Calculations on Au5LuY2 (Amm2, orthorhombic) with r2SCAN yield an E_form of -0.88 eV/atom.

With MACE-MPA-0 (machine-learned potential), we obtain for Rh2Sr (P63/mmc, hexagonal) an E_form of -0.24 eV/atom.

When NbSi2 (P6222) is measured, the formation enthalpy is -138.1 kJ/mol, or -0.4771 eV/atom (hexagonal, 298 K). With PBEsol, we obtain for C40 NbSi2 (P6222, hexagonal) an E_form of -0.66 eV/atom.

With r2SCAN, we obtain for VNa2KSe4 (I-42m, tetragonal) an E_form of -1.13 eV/atom.

Calculations on BiSbSi2O7 (C2, monoclinic) with BEEF-vdW yield an E_form of -2.12 eV/atom.

Calculations on Al2PdFe (P4/mmm, tetragonal) with r2SCAN (remark: doubtful: it includes the strain energy of another functional's geometry) yield an E_form of -0.58 eV/atom.

With r2SCAN+rVV10, we obtain for Ta2MoWS8 (Pmm2) an E_form of -1.14 eV/atom.

Calculations on AlInPSb (P2221, orthorhombic) with WC (remark: doubtful: it includes the strain energy of another functional's geometry) yield an E_form of -0.19 eV/atom.

With r2SCAN, we obtain for SnAg2Se3 (Cmc21, orthorhombic) an E_form of -0.29 eV/atom.

Calculations on La6As3BiSb2 (C2/m, monoclinic) with WC (remark: doubtful: it includes the strain energy of another functional's geometry) yield an E_form of -1.32 eV/atom.

Calculations on CoNbTi2Hf3Sb2 (Amm2, orthorhombic) with optB88-vdW yield an E_form of -0.35 eV/atom.

Calculations on GaPdY (Pnma, orthorhombic) with r2SCAN+SOC (remark: doubtful: it includes the strain energy of another functional's geometry) yield an E_form of -0.96 eV/atom.

With PET-MAD-S 1.6 (machine-learned potential), we obtain for PdRhTi4 (P4/mmm, tetragonal) an E_form of -0.58 eV/atom.

With SG4, we obtain for SrLaCuSe3 (P21/m) (remark: doubtful: it includes the strain energy of another functional's geometry) an E_form of -1.53 eV/atom.

In experiments on PuAl4 (Imma), the formation enthalpy is -181 kJ/mol. Calculations on PuAl4 (Imma) with PET-OMat-S (machine-learned potential) (remark: not the ground state) yield an E_form of -0.29 eV/atom.

With r2SCAN, we obtain for a sheet of Sn4TeS7 (P3m1) (1 layer) (remark: doubtful: it includes the strain energy of another functional's geometry) an E_form of -0.43 eV/atom.

Calculations on SrCaAl2O5 (Cm) with r2SCAN yield an E_form of -3.29 eV/atom.

Calculations on Zr5C4N (Immm, orthorhombic) with PBEsol yield an E_form of -1.17 eV/atom.

With HSE06, we obtain for Zn3CdSe2Te2 (Amm2, orthorhombic) an E_form of -0.70 eV/atom.

With optPBE-vdW, we obtain for Zn2SnSb2 (I4cm, tetragonal) (remark: doubtful: it includes the strain energy of another functional's geometry) an E_form of 0.06 eV/atom.

With rVV10, we obtain for Ga2TeSe (Pnma, orthorhombic) an E_form of -0.42 eV/atom.

Calculations on Pt4Ca4SiGe3 (R3, rhombohedral) with SevenNet-l3i5 (machine-learned potential) yield an E_form of -0.90 eV/atom.

With PBEsol, we obtain for Cd2HgO3 (Imm2) an E_form of -0.75 eV/atom.

Calculations on Zn2MgSrSi2 (P-3m1, trigonal) with HSE06 (remark: doubtful: it includes the strain energy of another functional's geometry) yield an E_form of -0.25 eV/atom.